First-principles data

[PBEsol] PtCu3Al4 (Im-3m): bulk modulus B0 = 152 GPa
[SevenNet-0 (machine-learned potential)] ZrPt2 (Immm): bulk modulus B0 = 168 GPa
[r2SCAN] VRh7 (P-6m2), on the lattice of VCo7: bulk modulus B0 = 750 GPa
[PBEsol] Mo7Co (R-3m) (remark: not the ground state): bulk modulus B0 = 266 GPa